DFT results

Calculations on O vacancy near the amorphous HfO2/amorphous SiO2 interface (in the amorphous SiO2, 5.5 Å away from interface 1) with HISS (remark: one site in one model; shallow levels aren't counted) yield a thermodynamically stable charge state with EF at the valence band maximum of amorphous HfO2 of 2 e and a defect charge state with the Fermi level at the conduction band edge of amorphous HfO2 of 0.00 e.